Formula & Case & Method & Remark & Result \\
\hline
fluorinated m-HfO2(001) with 7.6 bridging F/nm² & C atom (bonded to 2 O) of intact adsorbed CO2, coverage 0.95 per nm² & r2SCAN+rVV10 & one of several forms of this termination; the surface is metastable, as it has a lower form & length of the shortest carbon–oxygen bond 1.15 Å; C-O bond length (max) 1.17 Å; Δz above the uppermost heavy atom of the adsorbate-free surface 1.7 Å \\
reaction Ni(iPr-amd)2* → Ni(CH3CH(CH3)NC(CH2)NCH(CH3)CH3)(iPr-amd)* + H* on Ni/Si-terminated NiSi(111) precovered with 3.9 I per nm² & 1.54 nm² cell, iPr-amd: N,N'-diisopropylacetamidinate & harmonic transition-state theory on optB88-vdW//rev-vdW-DF2 & the same calculation in rev-vdW-DF2 missed its lab check on clean surfaces' barriers; the barrier may be too high, as the path starts above the reactants' lowest state; may be too fast, as any rise to the separated fragments isn't counted & log10 of the forward rate constant in s⁻¹ at 200 °C -4.8; log10 of the forward rate constant in s⁻¹ at 300 °C -1.8; log10 of the forward rate constant in s⁻¹ at 400 °C 0.3; log10 of the reactive uptake coefficient at 300 °C, excluding site blocking by the layer -5.9 \\